AlBN2 (space group #26), at 4 gigapascals by r2SCAN meta-GGA (remark: without LO-TO splitting) => highest zone-center phonon 1028 cm⁻¹
Sr2Bi2O7 (space group #74), [001] axis strained uniaxially by -0.8% by optB88-vdW => volume 15.8 Å³ per atom